Simulation summary

Within r²SCAN+rVV10, Si-Ca-O glass (cation ratio Si:Ca = 63:37) (remark: a learned potential made the glass) is found to have a Cahill-Pohl minimum thermal conductivity at 300 K of 1.0 W/(m K), a Cahill-Pohl minimum thermal conductivity at high temperature of 1.2 W/(m K), a longitudinal speed of sound of 5.60 km/s and a transverse speed of sound of 3.16 km/s. B in an interstitial position in Zr₂Al₂O₇ glass (mean of the sampled sites, EF = Ev, relative to elemental B in the α-rhombohedral phase) was studied in r2SCAN (remark: the same calculation in HSE06 failed its lab check; a learned potential made the glass), where its formation energy (charge +3) equals -7.07 eV, its formation energy (charge +2) equals -3.95 eV and its formation energy (charge +1) equals -1.07 eV. Within r²SCAN+rVV10, amorphous Hf46Si39La15 oxide (remark: a learned potential made the glass) is found to have a density of 6.02 g/cm³. Within HSE06, Si₂₀.₃Mg₁₇.₉Ti₃.₃O₄₅N₁₃.₄ glass (remark: a learned potential made the glass) is found to have a calculated gap with tail states of 3.729 eV. Within HSE06, an In-for-Hf substitution in Al₂HfO₅ glass (site-averaged) (remark: this method missed its lab check; a learned potential made the glass) is found to have a vertical level above valence band (charge 0 to -1) of 3.14 eV, a vertical level below conduction band (charge 0 to -1) of 2.59 eV, a vertical level above valence band (charge -2 to -1) of 3.09 eV, a vertical level below conduction band (charge -2 to -1) of 2.64 eV, a vertical level above valence band (charge -3 to -2) of 2.68 eV and a vertical level below conduction band (charge -3 to -2) of 3.05 eV. Within r2SCAN, Si:H glass (47 at.% H, 1.778 g/cm3) (remark: a learned potential made the glass) is found to have a static dielectric constant of 8.285. Within r²SCAN+rVV10, IGTO glass (Sn:In:Ga = 44:39:17) (remark: a learned potential made the glass) is found to have a density of 6.44 g/cm³. Within r²SCAN+rVV10, Si₃₃.₉Mg₁.₈O₅₄.₁N₁₀.₃ glass (remark: a learned potential made the glass; the cells have voids) is found to have an electronic dielectric constant of 2.44 and a static dielectric constant of 4.73. Within r²SCAN+rVV10, amorphous Zr58Hf27La15 oxide (remark: a learned potential made the glass) is found to have an electronic dielectric constant of 4.55 and a static dielectric constant of 23.8. Within r²SCAN+rVV10, amorphous Sn42Mg30Zr20Zn8 oxide (remark: a learned potential made the glass) is found to have a density of 5.458 g/cm³, a Young's modulus of 126.417 GPa, a mean coordination of the cations of 5.590, a mean bond length of 2.071 Å and a formation energy of -2.445 eV/atom. Within r2SCAN, glassy Hf₃Cu₂ (remark: a learned potential made the glass) is found to have a harmonic heat capacity (100 K) of 0.142 J/(g K), a harmonic heat capacity (150 K) of 0.164 J/(g K), a harmonic heat capacity (200 K) of 0.174 J/(g K), a harmonic heat capacity (250 K) of 0.179 J/(g K), a harmonic heat capacity (300 K) of 0.182 J/(g K) and a harmonic heat capacity (400 K) of 0.184 J/(g K). Within r²SCAN+rVV10, amorphous B54N46 at 2.716 g/cm³ (remark: a learned potential made the glass) is found to have a harmonic heat capacity (500 K) of 1.36 J/(g K) and a harmonic heat capacity (600 K) of 1.52 J/(g K). Within r²SCAN+rVV10, La-doped TiO₂ glass (12 cation % La) (remark: a learned potential made the glass; this method failed its lab check; its conductivities tend to be low) is found to have a Allen-Feldman thermal conductivity at 300 K of 1.07 W/(m K) and a thermal diffusivity at 300 K of 0.417 mm²/s. Within r²SCAN+rVV10, Si-Al-O glass (cation ratio Si:Al = 68:32) (remark: a learned potential made the glass; this method failed its lab check; its conductivities tend to be low) is found to have a Allen-Feldman thermal conductivity (100 K) of 0.440 W/(m K), a Allen-Feldman thermal conductivity (150 K) of 0.619 W/(m K), a Allen-Feldman thermal conductivity (200 K) of 0.746 W/(m K), a Allen-Feldman thermal conductivity (250 K) of 0.838 W/(m K), a Allen-Feldman thermal conductivity (400 K) of 1.00 W/(m K) and a Allen-Feldman thermal conductivity (500 K) of 1.06 W/(m K). An As-for-Al substitution in Al₂O₃ glass (site-averaged) was studied in HSE06 (remark: this method failed its lab check; a learned potential made the glass), where its transition level above valence band (+2/0) equals 2.17 eV and its transition level below conduction band (+2/0) equals 3.29 eV. Al-Y-Hf-O glass (cation ratio Al:Y:Hf = 62:21:17) was studied in r²SCAN+rVV10 (remark: a learned potential made the glass), where its harmonic heat capacity (100 K) equals 0.172 J/(g K), its harmonic heat capacity (150 K) equals 0.278 J/(g K), its harmonic heat capacity (200 K) equals 0.367 J/(g K), its harmonic heat capacity (250 K) equals 0.437 J/(g K), its harmonic heat capacity (300 K) equals 0.492 J/(g K) and its harmonic heat capacity (400 K) equals 0.565 J/(g K). Within r²SCAN+rVV10, Al-Mg-B-Ti-O glass (cation ratio Al:Mg:B:Ti = 61:17:14:8) (remark: a learned potential made the glass) is found to have a mean Born charge (Al) of 2.79 e, a mean Born charge (B) of 2.25 e, a mean Born charge (Mg) of 2.05 e, a mean Born charge (O) of -1.86 e and a mean Born charge (Ti) of 4.01 e. Si₃₂.₁Al₈.₅O₂₃.₇N₃₅.₆ glass was studied in r²SCAN+rVV10 (remark: a learned potential made the glass), where its electronic dielectric constant equals 3.45 and its static dielectric constant equals 7.73. Within r²SCAN+rVV10, amorphous Ta59Bi41 oxide (remark: a learned potential made the glass) is found to have a density of 8.20 g/cm³. Within r²SCAN with HSE06's shift, germanium-arsenic-selenium glass (14 at.% Ge, 8 at.% As and 78 at.% Se) (remark: a learned potential made the glass; this method failed a lab check: Tauc gap, between like materials) is found to have a calculated Tauc gap of 1.634 eV. La₂₀.₂Al₁₂Hf₁₀.₇O₃₂N₂₅.₁ glass was studied in r²SCAN+rVV10 (remark: a learned potential made the glass), where its Cahill-Pohl minimum thermal conductivity at 300 K equals 0.80 W/(m K), its Cahill-Pohl minimum thermal conductivity at high temperature equals 0.87 W/(m K), its longitudinal speed of sound equals 4.69 km/s and its transverse speed of sound equals 2.42 km/s. A Sc-for-Hf substitution in HfSiO₄ glass (site average, EF = 0 at the VBM, chemical potentials from bulk hcp Sc and hcp Hf) was studied in r2SCAN (remark: the same calculation in HSE06 failed its lab check; a learned potential made the glass), where its formation energy (charge 0) equals 2.54 eV and its formation energy (charge -1) equals 2.99 eV. A W-for-La substitution in La₂O₃ glass (site-averaged) was studied in HSE06 (remark: this method missed its lab check; a learned potential made the glass; only 1 of 4 sites gave a value), where its vertical level above valence band (charge +1 to 0) equals 4.70 eV, its vertical level below conduction band (charge +1 to 0) equals 0.12 eV, its vertical level above valence band (charge 0 to -1) equals 4.94 eV and its vertical level below conduction band (charge 0 to -1) equals -0.12 eV. glassy nickel-molybdenum (55 at.% Ni and 45 at.% Mo) was studied in r2SCAN (remark: a learned potential made the glass; this method failed its lab check), where its total thermal conductivity (600 K) equals 13.5 W/(m K). arsenic-tellurium-selenium glass (5 at.% As, 25 at.% Te and 70 at.% Se) was studied in r²SCAN+rVV10 (remark: a learned potential made the glass; this method failed its lab check; its conductivities tend to be low), where its Allen-Feldman thermal conductivity (600 K) equals 0.128 W/(m K). Al-Si-Ta-O glass (cation ratio Al:Si:Ta = 50:29:21) was studied in HSE06 (remark: a learned potential made the glass), where its calculated gap with tail states equals 4.982 eV. Within r²SCAN+rVV10, Ga-Zn-Sn-Al-O glass (cation ratio Ga:Zn:Sn:Al = 37:29:21:13) (remark: a learned potential made the glass) is found to have a harmonic heat capacity (500 K) of 0.563 J/(g K) and a harmonic heat capacity (600 K) of 0.582 J/(g K). Within r²SCAN+rVV10, Ta-Bi-O glass (cation ratio Ta:Bi = 53:47) (remark: a learned potential made the glass; this method failed its lab check; its conductivities tend to be low) is found to have a Allen-Feldman thermal conductivity at 300 K of 0.607 W/(m K) and a thermal diffusivity at 300 K of 0.281 mm²/s. silver-germanium-antimony-tellurium glass (25 at.% Ag, 9 at.% Ge, 14 at.% Sb and 52 at.% Te) was studied in r²SCAN+rVV10 (remark: a learned potential made the glass; this method failed its lab check; its conductivities tend to be low), where its Allen-Feldman thermal conductivity (600 K) equals 0.174 W/(m K). glassy cobalt-niobium-boron-phosphorus (57 at.% Co, 15 at.% Nb, 12 at.% B and 16 at.% P) was studied in r2SCAN (remark: a learned potential made the glass), where its density equals 7.94 g/cm³. amorphous Hf52Sc24Si17Al7 oxynitride with 50% N was studied in r²SCAN+rVV10 (remark: a learned potential made the glass), where its density equals 7.21 g/cm³. amorphous Hf65Pb25Si10 oxide was studied in r²SCAN+rVV10 (remark: a learned potential made the glass), where its electronic dielectric constant equals 4.27 and its static dielectric constant equals 18.4.